crystal	symmetry	method	hole self-trapping energy [eV]	depth of the self-trapped hole's level [eV]
LiInO2	I41/amd	DFT-r2SCAN	0.26	1.36
orthorhombic Li2(OH)I	Pnma, orthorhombic	DFT-r2SCAN	0.71	2.16
K2SiCl6	Fm-3m	r²SCAN+rVV10	0.59	2.15
orthorhombic lutetium aluminum oxide LuAlO3	Pnma, orthorhombic	DFT-r2SCAN	0.47	1.71
anhydrite II (CaSO4)	-	r²SCAN+rVV10	0.74	2.12
orthorhombic Ba(OH)Br	Pnma, orthorhombic	DFT-r2SCAN	0.93	2.81
orthorhombic cesium tin oxide Cs2Sn2O3	Pnma, orthorhombic	DFT-r2SCAN	0.43	1.17
La2O2(SO4)	C2/c	DFT-r2SCAN	0.76	2.14
Li2CdSiO4	Pmn21	DFT-r2SCAN	0.59	2.20
orthorhombic Ca(OH)I	Pnma, orthorhombic	r²SCAN+rVV10	0.32	1.32
ceria (CeO2)	Fm-3m, cubic	DFT-r2SCAN	0.08	0.76
baddeleyite-type ScOF	-	r²SCAN+rVV10	0.72	2.19